{"formula": "Li2SiTeO6", "sg": "R3", "xc": "RPA@r2SCAN", "enthalpy of formation [eV atom⁻¹]": -2.1}
{"formula": "NaInO2", "sg": "No. 166", "xc": "TPSS", "remark": "doubtful: it includes the strain energy of another functional's geometry", "enthalpy of formation [eV atom⁻¹]": -1.7}
{"formula": "TiAgCoCu", "sg": "No. 47", "xc": "LDA", "remark": "doubtful: it includes the strain energy of another functional's geometry", "enthalpy of formation [eV atom⁻¹]": 0.0}
{"formula": "Nb2SSe3", "sg": "No. 156", "xc": "r2SCAN+D3(BJ)", "enthalpy of formation [eV atom⁻¹]": -1.1}
{"formula": "Ti2NbMo5", "sg": "P42/mmc", "xc": "SOGGA11", "remark": "doubtful: it includes the strain energy of another functional's geometry", "enthalpy of formation [eV atom⁻¹]": -0.1}
{"formula": "Tl2MgH4", "sg": "No. 139", "xc": "MACE-MPA-0 (machine-learned potential)", "enthalpy of formation [eV atom⁻¹]": 0.1}
{"formula": "CaIrCoSi2", "sg": "No. 22", "case": "F222-ordered", "xc": "r2SCAN", "enthalpy of formation [eV atom⁻¹]": -0.8}
{"formula": "C12Cl8N4O2", "sg": "No. 12", "xc": "LDA", "remark": "doubtful: it includes the strain energy of another functional's geometry", "enthalpy of formation [eV atom⁻¹]": -0.1}